First-principles data

1. C8H24Cu5N34 (P-1): r²SCAN+rVV10 exfoliation energy 15.8 meV/Å², exfoliation energy 15 meV/atom, layer ionisation energy 4.89 eV, layer electron affinity 4.05 eV
2. AlSnSbO$_6$ (P$\bar{3}$1c, #163), vacant oxygen site (VO): DD-RSH-CAM (remark: further charges may be stable) transition level above valence band (+2/+1) 3.42 eV, transition level below conduction band (+2/+1) 1.56 eV, transition level above valence band (+1/0) 3.52 eV, transition level below conduction band (+1/0) 1.46 eV
3. ThRh$_2$Ge$_2$ (I4/mmm, #139), isolated Hf solute atom: DFT (r2SCAN) (remark: it replaces Th; with a chemical potential of -2.18 eV for the replaced atom) heat of solution from its element -0.49 eV
4. InGaZnO$_4$ (P2/m, #10), vacancy–tin complex (VIn–SnIn), modeled as an ordered alloy: DFT (r2SCAN) (remark: the host may rearrange around Sn_In–v_In(+1); the host may rearrange around v_In(0)) binding energy (positive if they attract) (Sn_In(+1) + v_In(0) → Sn_In–v_In(+1)) 0.24 eV